Calculated properties

We ran DFT (LDA) on Mg2Cd3Zn3O8 [No. 156] (remark: doubtful: the gap is so narrow that the bands may be inverted) and found that its CBM effective mass is 0.11 m0.
When BaSrTi2O6 (BST50) [No. 6] is calculated with vdW-DF-C09, the CBM effective mass is 0.62 m0.
When Pb2ZrSnO6 [No. 160] is calculated with PBEsol+U, the CBM effective mass is 0.35 m0.
When Ag3PO4 (silver phosphate) [No. 15] (ε_biax = +2% in the (010) plane, all other strains zero) is calculated with DFT-PBE, the CBM effective mass is 0.56 m0.
We ran DFT-PBE on ScGaAl2O6 [R3] and found that its CBM effective mass is 0.47 m0.
We ran DFT-PBE on Ge3Si13 [No. 8] (+1% uniaxial deformation along [100]) (remark: doubtful) and found that its CBM effective mass is 0.30 m0.
When ScCu3In2O6 [No. 12] (-0.8% (001) biaxial strain) is calculated with DFT-PBEsol, the CBM effective mass is 0.61 m0.
We ran DFT-PBE on AgTlTe [No. 62] (+0.8% (001) biaxial strain) (remark: doubtful) and found that its CBM effective mass is 0.18 m0.
We ran r2SCAN+rVV10+SOC on MgCdPb2O4 [I4mm] and found that its CBM effective mass is 0.38 m0.
When β-silicon nitride (-1% (10-10) biaxial strain) is calculated with GFN1-xTB (tight binding), the CBM effective mass is 1.22 m0. When Si3N4 (amorphous) is measured, the electron mass is 0.5 m_e (film, approximate value).
When KLi6BiO6 [No. 166] is calculated with DFT-PBE, the CBM effective mass is 0.50 m0.
When CaAg2GeO4 [No. 121] is calculated with DFT-PBEsol, the CBM effective mass is 0.22 m0.
When alpha-GeTe [R3m] (-0.75% biaxial strain in the (0001) plane) is calculated with DFT-PBE, the CBM effective mass is 0.09 m0.
When Se (selenium) [No. 152] (ε_biax = +3% in the (0001) plane, all other strains zero) is calculated with PBEsol+D3(BJ) (remark: doubtful: the gap is so narrow that the bands may be inverted), the CBM effective mass is 0.07 m0.
When LuScSi2O7 [C2] (+3.6% shear strain between [010] and [001]) is calculated with DFT-PBEsol, the CBM effective mass is 2.09 m0.
We ran mBJ on tetragonal perovskite barium titanate (same cell size and shape as PbTiO3) (remark: doubtful) and found that its CBM effective mass is 0.82 m0. Measurements on BaTiO3 (P4mm) find an electron mass of 6.5 m_e (n-type).
When Se3Cl2 [No. 14] (-2.4% uniaxial deformation along [100]) is calculated with DFT (LDA) (remark: doubtful), the CBM effective mass is 1.03 m0.
We ran DFT-PBEsol on MnHfO3 [R-3] (remark: doubtful) and found that its CBM effective mass is 0.88 m0.
We ran DFT-r2SCAN on Li2ThN2 [No. 147] (pressure: 6 GPa) and found that its CBM effective mass is 1.20 m0.
When Sn2Pb2SSe3 [No. 6] is calculated with rev-vdW-DF2, the CBM effective mass is 0.19 m0.
We ran DFT-PBE on Sr4ZrSn3O12 [No. 47] (pressure: 2 GPa) and found that its CBM effective mass is 0.28 m0.
When Tl2SnCl6 (thallium hexachlorostannate) [No. 225] (ε_biax = +1.6% in the (110) plane, all other strains zero) is calculated with DFT-PBE, the CBM effective mass is 0.59 m0.
We ran DFT-PBEsol on CdMgGa4O8 [No. 216] and found that its CBM effective mass is 0.24 m0.
We ran DFT (LDA) on TiSi2O6 [No. 21] (pressure: 12 GPa) and found that its CBM effective mass is 2.27 m0.